With HISS, we obtain for Sr2CaSnTe2Se2 (P2/m) (remark: doubtful: it includes the strain energy of another functional's geometry) an energy of mixing from Sr2CaSnTe4 and Sr2CaSnSe4 in the P2/m structure of 51.88 meV/atom.